r²SCAN predicts that Ca4N2S (Pnma) has a magnetic moment of 0.00 μB/atom.
r²SCAN gives V15CoC8 (Cm) (remark: the magnetic order is undecided) a magnetic moment of 0.05 μB/atom.
HSEsol predicts that TlBi₃O₄Cl₂ (P4/mmm, #123) has a magnetic moment of 0.00 μB/atom.
HSE gives CuIn₂PS₂ (Cm, #8) a magnetic moment of 0.00 μB/atom.
r2SCAN+rVV10 predicts that ScIn₁₅Sb₁₆ (Cm, #8) has a magnetic moment of 0.00 μB/atom.
r2SCAN+U+rVV10 predicts that Ti₄TaO₈ (C2/m, #12) has a magnetic moment of 0.08 μB/atom.
r2SCAN+rVV10 predicts that Sr₂CuN₂ (I4/mmm, #139) (remark: the magnetic order is undecided) has a magnetic moment of 0.00 μB/atom.
r²SCAN gives CsRb₂SiF₇ (P4/mbm, #127) a magnetic moment of 0.00 μB/atom.
r2SCAN+rVV10 gives CsCdBr₃ (Pnma, #62) a magnetic moment of 0.00 μB/atom.
r2SCAN+rVV10 predicts that FeCrTeO₆ (P4₂nm, #102) has a magnetic moment of 0.22 μB/atom.
r²SCAN predicts that Mg₄Al₆O₁₂S (I4̄3m, #217) has a magnetic moment of 0.00 μB/atom.
r²SCAN predicts that Pr₂NiZn (Amm2, #38) (remark: 4f moments left out) has a magnetic moment of 0.00 μB/atom.